r2SCAN predicts that PtPdFe [C2/c, monoclinic] has a Fermi-level density of states of 0.52 per eV per atom.